Simulation summary

AuInRb4Sn3 (Cc, monoclinic) by DFT (r2SCAN) => net magnetization 0.00 μ_B/atom
Ge3N4Y2 (P-4m2, tetragonal) by DFT (r2SCAN) => net magnetization 0.00 μ_B/atom
Co3Ge2Sc3Sn (P-62m, hexagonal) by DFT (r2SCAN) => net magnetization 0.00 μ_B/atom
CrO4Re (P2/c, monoclinic) by r²SCAN+U => net magnetization 0.00 μ_B/atom
KCaGd4YO5Cl6 (P3) by DFT (r2SCAN) (remark: the magnetic order is undecided) => net magnetization 0.00 μ_B/atom
Ca2F8IrPd (P-1, triclinic) by hybrid DFT (HSE06) => net magnetization 0.00 μ_B/atom
KMoNbO6 (P4_1, tetragonal) by r²SCAN+rVV10 => net magnetization 0.00 μ_B/atom
Hf2V (P-3m1, trigonal) by r²SCAN+D4 => net magnetization 0.76 μ_B/atom